First-principles data

compound & space group & case & theory & theoretical bandgap energy [eV] \\
\hline
C20H10N2 & P-1, No. 2 & P = 4 GPa & evGW0@r2SCAN & 2.00 \\
Sc2AuTl & P4/mmm & - & HISS+SOC & 0.00 \\
GaBa2O3Br & P4/nmm, No. 129 & in the Ba2InO3Br lattice & DD-RSH-CAM & 3.79 \\
Ge4SiC & P3m1, No. 156 & -2% isotropic strain within the (0001) plane & DFT (r2SCAN) & 0.00 \\